According to r2SCAN+rVV10, initially bare Mo(110), after adsorbing 7.2 Br per nm² (0.84 nm² cell) (remark: from a provisional projection) has a mean Br-Mo ICOHP (added Br bonded to 3 Mo) of -1.85 eV and a mean Br-Mo bond order ICOBI (added Br bonded to 3 Mo) of 0.29.